DFT results

Formula	Space group	Theory	Result
Sr2Fe2OSe2F2	I4/mmm	r²SCAN	occupation n_2p per F atom 5.8; occupied F 2p band centre relative to the VBM -5.93 eV
Ho4Ni10Ga21	C2/m	r²SCAN	occupation n_5d per Ho atom 2.4; Ho 5d-band center vs. EF (occupied states) -3.04 eV; occupation n_3d per Ni atom 8.9; Ni 3d-band center vs. EF (occupied states) -2.18 eV; occupation n_4s per Ga atom 1.1; Ga 4s-band center vs. EF (occupied states) -6.79 eV
PaSeBr2	P21/m	r2SCAN+rVV10	occupation n_6d per Pa atom 2.3; occupation n_5f per Pa atom 1.8; occupied Pa 5f band centre relative to the VBM -1.09 eV; occupation n_4p per Se atom 4.3; occupied Se 4p band centre relative to the VBM -2.87 eV; occupation n_4p per Br atom 5.2
Ti5Ta2Co2Zn	P4/mbm	r²SCAN	occupation n_3d per Ti atom 3.0; Ti 3d-band center vs. EF (occupied states) -1.80 eV; occupation n_5d per Ta atom 4.0; Ta 5d-band center vs. EF (occupied states) -1.68 eV; occupation n_3d per Co atom 7.9; Co 3d-band center vs. EF (occupied states) -2.50 eV
IrAsSe	Pca21	r²SCAN	occupation n_5d per Ir atom 7.9; occupied Ir 5d band centre relative to the VBM -2.42 eV; occupation n_4s per As atom 1.7; occupied As 4s band centre relative to the VBM -10.76 eV; occupation n_4p per As atom 3.3; occupied As 4p band centre relative to the VBM -3.50 eV
Ni9Sb2As	P4/mmm	r²SCAN	occupation n_4s per As atom 1.7; As 4s-band center vs. EF (occupied states) -12.77 eV; occupation n_4p per As atom 3.7; As 4p-band center vs. EF (occupied states) -5.78 eV
AgPdTe4	P2/m	r2SCAN+rVV10	occupation n_5p per Te atom 4.2; Te 5p-band center vs. EF (occupied states) -3.28 eV
CaBiO2(NO3)	Imm2	r2SCAN+rVV10	occupation n_6s per Bi atom 1.7; occupied Bi 6s band centre relative to the VBM -7.84 eV; occupation n_6p per Bi atom 1.4; occupied Bi 6p band centre relative to the VBM -2.84 eV; occupation n_2p per N atom 1.8; occupied N 2p band centre relative to the VBM -8.47 eV
CuZrTiS4	Imma	r²SCAN	occupation n_3d per Cu atom 9.7; Cu 3d-band center vs. EF (occupied states) -2.59 eV; occupation n_4d per Zr atom 2.7; occupation n_3d per Ti atom 2.7; Ti 3d-band center vs. EF (occupied states) -3.12 eV; occupation n_3p per S atom 4.7
ordered MnFeNiGa0.5Al0.5	P-4m2	r²SCAN	occupation n_4s per Ga atom 1.3; Ga 4s-band center vs. EF (occupied states) -7.58 eV; occupation n_4p per Ga atom 2.8; Ga 4p-band center vs. EF (occupied states) -3.75 eV; occupation n_3p per Al atom 2.7; Al 3p-band center vs. EF (occupied states) -3.64 eV
Pd2RhSe6	C2/m	r2SCAN+rVV10	occupation n_4d per Pd atom 8.7; Pd 4d-band center vs. EF (occupied states) -3.96 eV; occupation n_4d per Rh atom 7.9; Rh 4d-band center vs. EF (occupied states) -2.63 eV; occupation n_4p per Se atom 4.2; Se 4p-band center vs. EF (occupied states) -3.29 eV
Rh6In2Sn3B2	P-62m	r²SCAN	occupation n_4d per Rh atom 8.3; Rh 4d-band center vs. EF (occupied states) -2.83 eV; occupation n_5s per In atom 1.2; In 5s-band center vs. EF (occupied states) -5.35 eV; occupation n_5p per In atom 1.9; In 5p-band center vs. EF (occupied states) -2.97 eV
Rb4RhSbCl12	P4/mmm	r2SCAN+rVV10	occupation n_5p per Sb atom 2.2; occupation n_3p per Cl atom 5.5; occupied Cl 3p band centre relative to the VBM -3.01 eV
ZrPd4Au3	I4/mmm	r²SCAN	occupation n_4d per Zr atom 2.8; Zr 4d-band center vs. EF (occupied states) -3.40 eV; occupation n_4d per Pd atom 9.3; Pd 4d-band center vs. EF (occupied states) -2.86 eV; occupation n_5d per Au atom 9.7; Au 5d-band center vs. EF (occupied states) -4.45 eV
AuSnIrS3	Cmcm	r²SCAN	occupation n_5d per Au atom 9.6; Au 5d-band center vs. EF (occupied states) -3.89 eV; occupation n_5s per Sn atom 1.5; Sn 5s-band center vs. EF (occupied states) -6.92 eV; occupation n_5p per Sn atom 2.1; occupation n_5d per Ir atom 7.5
NaCuTiSe3	P21/m	r²SCAN	occupation n_3d per Cu atom 9.7; occupied Cu 3d band centre relative to the VBM -2.76 eV; occupation n_3d per Ti atom 2.7; occupied Ti 3d band centre relative to the VBM -2.92 eV; occupation n_4p per Se atom 4.8; occupied Se 4p band centre relative to the VBM -3.20 eV
Rb3VO3Se	P21/m	r²SCAN	occupation n_4p per Se atom 5.1; occupied Se 4p band centre relative to the VBM -0.70 eV
PtAg	Pmmn	r²SCAN	occupation n_5d per Pt atom 9.1; Pt 5d-band center vs. EF (occupied states) -2.83 eV; occupation n_4d per Ag atom 9.9; Ag 4d-band center vs. EF (occupied states) -4.55 eV
ZrFe5Si3	P4/mmm	r²SCAN	occupation n_4d per Zr atom 3.3; Zr 4d-band center vs. EF (occupied states) -2.57 eV; occupation n_3d per Fe atom 6.8; Fe 3d-band center vs. EF (occupied states) -2.87 eV; occupation n_3p per Si atom 3.2; Si 3p-band center vs. EF (occupied states) -4.31 eV
Ce2Pt4Si2P	Cm	r²SCAN	occupation n_5d per Ce atom 2.2; Ce 5d-band center vs. EF (occupied states) -3.24 eV; occupation n_4f per Ce atom 1.2; Ce 4f-band center vs. EF (occupied states) -0.49 eV; occupation n_5d per Pt atom 8.9; Pt 5d-band center vs. EF (occupied states) -3.96 eV
V3Ge5	Pnna	r²SCAN	occupation n_3d per V atom 4.0; V 3d-band center vs. EF (occupied states) -1.42 eV; occupation n_4s per Ge atom 1.5; Ge 4s-band center vs. EF (occupied states) -8.09 eV; occupation n_4p per Ge atom 2.7; Ge 4p-band center vs. EF (occupied states) -3.06 eV
YbPtAl	Pnma	r²SCAN	occupation n_3p per Al atom 2.0; Al 3p-band center vs. EF (occupied states) -3.24 eV
tetragonal Tm2Ge2O7	-	r²SCAN	occupation n_2p per O atom 5.0; occupied O 2p band centre relative to the VBM -1.82 eV
Na2CaCeSe4	P2/m	r2SCAN+rVV10	occupation n_5d per Ce atom 2.1; occupation n_4f per Ce atom 1.0; occupied Ce 4f band centre relative to the VBM -0.65 eV; occupation n_4p per Se atom 4.9; occupied Se 4p band centre relative to the VBM -1.28 eV
Bi2SiO5	Pnma	r²SCAN	occupation n_2p per O atom 5.1; occupied O 2p band centre relative to the VBM -3.17 eV
Ba7BiSe5	Cmcm	r2SCAN+rVV10	occupation n_5p per Ba atom 6.0; Ba 5p-band center vs. EF (occupied states) -14.36 eV; occupation n_6s per Bi atom 1.8; Bi 6s-band center vs. EF (occupied states) -10.10 eV; occupation n_6p per Bi atom 4.9; Bi 6p-band center vs. EF (occupied states) -1.61 eV
Ta3Pd3Te14	P21/m	r2SCAN+rVV10	occupation n_4d per Pd atom 9.2; Pd 4d-band center vs. EF (occupied states) -3.82 eV; occupation n_5d per Ta atom 4.0; Ta 5d-band center vs. EF (occupied states) -2.96 eV; occupation n_5s per Te atom 1.8; Te 5s-band center vs. EF (occupied states) -11.53 eV
Y3Pd2Ge3	Cmcm	r²SCAN	occupation n_4p per Ge atom 3.1; Ge 4p-band center vs. EF (occupied states) -2.78 eV
Sc4CoCu2Zn	R-3m	r²SCAN	occupation n_3d per Zn atom 9.9; Zn 3d-band center vs. EF (occupied states) -7.29 eV
YNiIn4	Cmcm	r²SCAN	occupation n_4d per Y atom 2.1; Y 4d-band center vs. EF (occupied states) -2.36 eV; occupation n_3d per Ni atom 8.9; Ni 3d-band center vs. EF (occupied states) -1.96 eV; occupation n_5s per In atom 1.1; In 5s-band center vs. EF (occupied states) -5.94 eV
GaNb3O9	Pmc21	r²SCAN	occupation n_2p per O atom 4.8; occupied O 2p band centre relative to the VBM -2.23 eV
C17H11NdO11	P-1	r2SCAN+rVV10	occupation n_5d per Nd atom 1.1; occupied Nd 5d band centre relative to the VBM -4.15 eV; occupation n_1s per H atom 0.6; occupied H 1s band centre relative to the VBM -6.03 eV; occupation n_2p per C atom 2.5; occupied C 2p band centre relative to the VBM -5.13 eV